At the ωB97M-V/SMD//B3LYP-D4 with 12 explicit outer waters and a learned potential's vibrations level, the aqueous conversion of [Cu(NH3)3(H2O)3]³⁺ (octahedral, singlet) to [Cu(NH3)3(H2O)3]³⁺ (octahedral, triplet) (remark: not checked against measurements; unsure by about 10 kJ/mol) shows a standard Gibbs energy change at 25 °C of 14.0 kJ/mol.
According to r2SCAN with HSE06 band edges, Pb on Ca's site in CaF2 (Fm-3m) (remark: a charge may not be stable) has a zero phonon line (electron capture at charge +1) of 6.77 eV, a relaxation energy (electron capture at charge +1) of 1.75 eV, a mean phonon energy (electron capture at charge +1) of 54 meV, a lower bound on the Huang Rhys factor (electron capture at charge +1) of 32.4, a classical barrier to nonradiative capture (electron capture at charge +1) of 3.60 eV and an emission width at 300 K (electron capture at charge +1) of 0.82 eV.
According to HSE06, S substituting for O in wurtzite zinc oxide (spin-polarized, total moment 0 μB at charge state +2 and 1 μB at charge state +1) (remark: one charge is never the lowest (negative U)) has a transition level above valence band (+2/+1) of 0.20 eV and a transition level below conduction band (+2/+1) of 2.35 eV.
At the optB88-vdW on rev-vdW-DF2 geometries level, an ordered monolayer of the phosphonic acid C11H25O4P (R-PO(OH)2 → RPO3H* + ½ H2, R = 11-hydroxyundecyl) on bare Ir(111) surface (3.93 molecules/nm², 1 per cell) (remark: this kind of calculation missed its lab check; such changes were mostly too negative; noisy by about 0.05 eV) shows a change in work function on coating of -1.87 eV.
According to rev-vdW-DF2, AlCpCl2 adsorbed on Al/Ru-terminated RuAl(110) (remark: an adsorbate's ring lies on the surface, and has nearly left its metal) has a shortest bond from adsorbate Al to surface Al of 2.60 Å, a shortest bond from adsorbate Al to surface Ru of 2.61 Å, a shortest bond from adsorbate C to surface Ru of 2.25 Å, a shortest bond from adsorbate Cl to surface Ru of 2.62 Å, a Al-C bond length within the adsorbate of 2.01 Å and a longest C-C bond length within the adsorbate of 1.53 Å.
According to HSE06 on r2SCAN geometries, an In atom (bonded to 5 O at 2.07 to 2.18 Å) in non-crystalline In-Ga oxide of metal composition In:Ga = 1:1 (defect-free, melt-quenched sample 7) (remark: such values missed their lab check, which had only other elements; a learned potential made the glass) has a quadrupole coupling C_Q of ¹¹⁵In of 227 MHz.
At the ωB97M-V//ωB97X-D3(BJ) level, gaseous Co(MeCp)(C4H6) (name: (butadiene)(methylcyclopentadienyl)cobalt) (remark: a ground state's spin is unsure) shows a Co 3d share of the extra electron's orbital in the rearranged anion of 91 %, a C 2p share of the extra electron's orbital in the rearranged anion of 7 % and a root-mean-square radius of the extra electron's orbital in the rearranged anion of 1.0 Å.
According to PBEsol on r2SCAN+rVV10 geometries, the W/o-HfO2/W stack in short circuit ((001)-oriented Pca2_1 film, (110)-oriented metal) (8 cation planes thick, bcc W strained to fit the film, abrupt single-domain model, polarization counted from cubic fluorite, with 1 O removed for each outermost cation at its top interface, polarized away from the top interface) (remark: not checked against measurements; includes any change in the interface's reconstruction) has an energy change from the stoichiometric interface (relative to O2 at 0 K, uncorrected) of 4.23 eV per O removed.
At the r2SCAN level, an ordered alloy with Al substituting for 1 of 16 Mo atoms in Mo (molybdenum) (Im-3m, cubic) (Mo15Al (Pm-3m), neutral cell, [100] uniaxial tension with lateral and shear stresses relaxed) shows a volume change (at 13.6% tensile strain) of 5.0 %, a volume change (at 15% tensile strain) of 5.2 % and a volume change (at 17.5% tensile strain) of 5.1 %.
According to r2SCAN+rVV10, a gain peak (mostly the C-H stretch of CH3 bonded to N; the higher in wavenumber of 2 such) in the infrared difference spectrum (after less before, reacting groups only, field normal to the surface, 20 cm-1 line width) of the step SiMe3(NMe2) → SiMe3* + NMe2* on InAs(110), clean surface (1.6 nm² per periodic cell) (remark: the product may have lower forms) has a harmonic wavenumber of 2936 cm-1.
At the r2SCAN+rVV10 level, the reaction O-Fe(C5H5)* + H2S → O-Fe(SH)* + CpH (co-reactant's ligand exchange; following O-H* + FeCp2 → O-Fe(C5H5)* + CpH; the grafted Fe is bonded to one O and one OH of the surface) on α-cristobalite SiO2(101) with 4.9 single Si-OH groups per nm² (in-plane supercell area 1.63 nm²) (remark: not checked against measurements) shows an adsorption energy before reaction (negative if bound) of -0.55 eV, a reaction energy (from the separated reactants to the separated products) of 0.18 eV, a reaction energy (from the separated reactants to the separated products, at the best site found) of 0.06 eV, a reaction energy (from the separated reactants to the adsorbed products, before desorption) of -0.93 eV and a desorption energy of the gaseous product of 1.10 eV.
At the HSE06 level, an O vacancy near the interface of orthorhombic HfO2(100) on amorphous SiO2 (4.6 Å into the amorphous SiO2 from interface 2, at a site bonded to 2 Si) (remark: one site in one model) shows a net spin moment (charge state +1) of 1 μB, a shortest distance across the vacancy, Si-Si (charge state +1) of 4.32 Å and a largest Hirshfeld spin of one atom, on Si (charge state +1) of 0.70 μB.
At the r2SCAN level, B substituting for Ga next to interstitial Li in hexagonal gallium nitride (charge +1, Cs symmetry, local vibrational mode: the 8th highest of 9, in a phonon gap) (remark: its lab check passed, but had no case like this) shows an isotope shift of the harmonic wavenumber (⁶Li in place of ⁷Li at the defect's Li) of 7.3 cm-1, an isotope shift of the harmonic wavenumber (¹⁰B in place of ¹¹B at the defect's B) of 4.2 cm-1 and an isotope shift of the harmonic wavenumber (¹⁵N in place of ¹⁴N at an N 1.79 Å from the defect's B) of -2.8 cm-1.
According to HSE06-D3(BJ)//r2SCAN+rVV10, the reaction O-Hf(C5H5)(NMe2)2* + H2O → O-Hf(C5H5)(NMe2)(OH)* + HNMe2 (co-reactant's ligand exchange; following O-H* + HfCp(NMe2)3 → O-Hf(C5H5)(NMe2)2* + HNMe2; the grafted Hf is bonded to two O and one OH of the surface) on hydroxylated monoclinic-phase HfO2 (001), bridging OH site density 7.6 per nm² (in-plane supercell area 1.06 nm²) (remark: r2SCAN+rVV10 missed its lab check on barriers; a higher saddle may lie on the way; the barrier may be largely the molecule's release from another site; the path ends above the lowest product, and the step's own rise may be far lower) has an overall barrier (largest rise from any state to a later one, desorption included) of 0.86 eV.
At the r2SCAN level, SiC (polytype 4H, P63mc) with 7.6×10²⁰ cm⁻³ of V impurities at 1.56% occupancy of the Si sublattice (ordered neutral k-site dopants, 4 C neighbors, undoped-host lattice (r2SCAN), site sym. m, w/o SOC) (remark: not checked against measurements; another form is close in energy, and other methods may prefer it) shows a shift on doping of the lowest level into which the conduction band edge splits (majority spin) of -0.195 eV, a spectral weight of the lowest level into which the conduction band edge splits (majority spin) of 12 %, a shift on doping of the second-lowest level into which the conduction band edge splits (majority spin) of -0.153 eV, a spectral weight of the second-lowest level into which the conduction band edge splits (majority spin) of 16 %, a shift on doping of the third-lowest level into which the conduction band edge splits (majority spin) of -0.040 eV and a spectral weight of the third-lowest level into which the conduction band edge splits (majority spin) of 28 %.
According to HSE06, interstitial Li in GaAlSb2 (P-4m2) (an ordered alloy) (remark: a lower state may be missing; this method missed its lab check) has a highest stable charge of 1 e and a lowest stable charge of 0.00 e.
According to r2SCAN, an In atom (with a share of the trapped electrons; neighbours O at 2.06, 2.17, 2.35 and 2.48 Å; nearest metal In at 2.73 Å; 4.89 Å from the defect) at interstitial H (charge -1; as a hydroxyl; nearest metals Zn at 2.6 Å, In at 2.7 Å, Ga at 2.8 Å, Zn at 2.8 Å and In at 2.8 Å) in amorphous In-Ga-Zn-O (In:Ga:Zn = 5:1:6) (remark: such values missed their lab check, which had only other elements; a learned potential made the glass; it may ionize in a larger cell; metals trap two of the electrons, and in HSE06 such forms are almost never as stable as charge +1) has a quadrupole coupling C_Q of ¹¹⁵In of -383 MHz and a field-gradient asymmetry η of 0.72.
At the r2SCAN level, a threefold-coordinated C adatom atop a second-layer C, bonded to three Si and carrying a dangling bond, near the nitridated SiO2/4H-SiC interface on the polar faces (0.5 Å into the amorphous SiO2 from interface 1, the Si face, (0001), of 4H-SiC against nitrided SiO2, total charge 0, reaction: C-H → bare C + H in a nearby bond) (remark: one path at one site in one model; the climb out of an intermediate well exceeds this barrier; more than one step, with one saddle converged; a lower spin state wasn't relaxed; the same calculation in HSE06 missed its lab check) shows a reverse barrier of 0.22 eV.
According to r2SCAN+rVV10, a 3-atom tungsten cluster on the bare (0001) face of β-Si3N4 (lowest-energy isomer identified, without surface reaction) (remark: this method missed its lab check; the intact adatom is only metastable; the surface is metastable, as it has a lower form) has a binding energy per atom against isolated adatoms (positive if bound) of 0.13 eV.
According to LAK on r2SCAN geometries, an O atom (neighbours Zn at 1.91 Å (which has 3 O), Zn at 2.00 Å (5 O), Zn at 2.04 Å (4 O), Zn at 2.20 Å (5 O); 2.49 Å from the defect) at an O vacancy holding one H (charge +1; as H on metal; the missing O was bonded to 4 Zn; nearest metals Zn at 1.8 Å, Zn at 1.8 Å, Zn at 2.0 Å, Zn at 2.4 Å and Zn at 3.1 Å) in non-crystalline In-Zn oxide of metal composition In:Zn = 1:2 (remark: such values missed their lab check; a learned potential made the glass) has a quadrupole coupling C_Q of ¹⁷O of 2.65 MHz and a field-gradient asymmetry η of 0.33.
At the G0W0@ωB97X-D3(BJ)//ωB97X-D3(BJ) level, gaseous ReCl2 (name: rhenium dichloride) (remark: not checked against measurements) shows a binding energy of occupied level 7 (counted from the highest, with levels of like energy grouped) of 13.4 eV, a binding energy of occupied level 8 (counted from the highest, with levels of like energy grouped) of 14.0 eV, a binding energy of occupied level 9 (counted from the highest, with levels of like energy grouped) of 14.6 eV, a binding energy of occupied level 10 (counted from the highest, with levels of like energy grouped) of 24.2 eV and a binding energy of occupied level 11 (counted from the highest, with levels of like energy grouped) of 24.7 eV.
According to r2SCAN+rVV10, a single Br atom on free-standing monolayer 1H-WSe2 with two Se vacancies, one per face, as close together as possible (as landed) has a harmonic wavenumber of the guest with the sheet held still (highest mode) of 181 cm-1, a harmonic wavenumber of the guest with the sheet held still (2nd highest mode) of 174 cm-1 and a harmonic wavenumber of the guest with the sheet held still (3rd highest mode) of 172 cm-1.
At the r2SCAN level, an additional F atom in a-Ru72B28 (in one cell, at the most stable site, with nearby atoms Ru 2.18, Ru 2.23, Ru 2.27, B 2.44, Ru 2.70, Ru 2.74, Ru 2.75 Å away) (remark: a most stable site has a host atom moved to another place, and a lower one may have been missed; a learned potential made the glass) shows a Bader charge of F of -0.72 e, a rough partial volume of F of 10.2 Å³ and a largest displacement of a host atom (one of B) of 2.60 Å.
According to HSE06-D3(BJ)//r2SCAN+rVV10, the reaction Hf(NH2)4* → Hf vacancy + Hf(NH2)4(g) at a top Hf atom (originally bonded to 6 F) on HfF4(100) surface (1.52 nm² slab cell) (remark: not checked against measurements) has a desorption energy of the etch product of 4.57 eV.
At the r2SCAN level, H_O in a-SnZnO (Sn:Zn = 2:1) (at EF = E_CBM, against ½O2 and ½H2) (remark: a learned potential made the glass; not checked against measurements) shows a standard deviation over sites of the formation energy (charge +1) of 0.42 eV.
At the HSE06 level, vanadium substituting for Si in sinoite (disilicon dinitride oxide) (charge -2, spin 3/2, about C1 symmetry, nucleus: Si with 1 O at 1.65 Å and 3 N at 1.65 to 1.76 Å, 2.99 Å from the atom with the most spin) (remark: the isotropic part lacks core polarization) shows an isotropic ²⁹Si hyperfine coupling a of -8.25 MHz and an axial ²⁹Si hyperfine coupling b (A∥ = a + 2b) of -0.34 MHz.
At the HISS level, Ni on B's site in BN (F-43m) (net spin 2 μB at charge -1 and 1 μB at charge -2) (remark: such barriers missed their lab check, and real ones can be far lower) shows a classical capture barrier from the configuration-coordinate curves (electron capture at charge -1) of 0.18 eV and a Marcus capture barrier (electron capture at charge -1) of 0.16 eV.
At the LAK with a full core hole on r2SCAN geometries level, an O atom (neighbours Ga at 1.87 Å (which has 4 O), Ga at 1.91 Å (5 O), Zn at 2.02 Å (4 O)) in amorphous In-Ga-Zn-O (In:Ga:Zn = 1:1:4) (pristine, quenched model 6, 1 eV broadening, energies calibrated against the measured ZnO peak) (remark: not checked against measurements; a learned potential made the glass) shows a peak cross-section of the O K-edge absorption (1st of 2 peaks) of 1.17 Mb and a peak cross-section of the O K-edge absorption (2nd of 2 peaks) of 0.51 Mb.
At the DD-PBE0 on HSE06 geometries level, Rh substituting for Zr in monoclinic zirconia (charge +1, spin 1, about C1 symmetry, nucleus: O with 1 Rh at 2.14 Å and 3 Zr at 2.17 to 2.45 Å, 2.14 Å from the atom with the most spin) shows an isotropic ¹⁷O hyperfine coupling a of -2.22 MHz, an axial ¹⁷O hyperfine coupling b (A∥ = a + 2b) of -3.40 MHz, a quadrupole coupling eQVzz/h of ¹⁷O of -4.50 MHz and a net spin on the atom (in its Voronoi cell) of 0.030 electrons.
At the DD-PBE0 on HSE06 geometries level, Mg on Al's site next to a vacancy of Al in θ-Al2O3 (C2/m) (charge -1, spin 3/2, on the Al site with 4 O at a mean 1.77 Å and the Al site with 6 O at a mean 1.93 Å, about Cs symmetry, nucleus: Mg with 6 O at 1.99 to 2.15 Å, part of the defect, 3.56 Å from the atom with the most spin) (remark: the ground state is unsure) shows a quadrupole coupling eQVzz/h of ²⁵Mg of -4.69 MHz and a net spin on the atom (in its Voronoi cell) of 0.000 electrons.
According to rev-vdW-DF2, the reaction Ru(dmbd)(CO)3* + O* → Ru(CH3C(CH)C(CH2)CH3)(CO)3* + OH* on Ru(10-15) precovered with 5.9 O per nm² (1.69 nm² cell, dmbd: 2,3-dimethylbutadiene) (remark: this method missed its lab check on clean surfaces' barriers; the layer rearranges into a higher form than its reference, and a lower one may exist; the search may have missed a lower arrangement of the layer; the clean surface was searched harder than the layer; only an estimate, as no saddle converged; it binds differently on the clean surface; the clean surface's cell may differ in width) has an energy of the transition state less that on the clean surface, both relative to the gas of 2.55 eV.
At the RPBE on r2SCAN geometries level, the recoil ejection of SiH2 from the surface of H-terminated Si(110) with an additional 1.6 H per nm² (COM kick to SiH2 along the outward normal, 2 Si-Si bonds to slab, group's Si at depth 1.30 Å from topmost atom, A_cell = 1.25 nm², T = 0 K) (remark: the same calculation in r2SCAN missed its lab check on differences between elements' cohesive energies) shows a frozen-atom removal energy (to take neutral SiH2 far away with every atom frozen) of 4.66 eV.